Computed values

Formula	Symmetry	Theory	Magnetic moment per atom [μB per atom]
Y4Bi2Sb	I-42d	r²SCAN+rVV10	0.40